First-principles data

- AgCo2GaF8 [Cmmm], V_Co[0] defect, supercell size: 24 atoms: DFT-PBEsol (remark: not the ground state; doubtful: the moment doesn't fit the electron count, so bands are partly filled on this k-mesh) total magnetization of the cell 10.83 μB, maximum site-projected spin moment 2.855 μB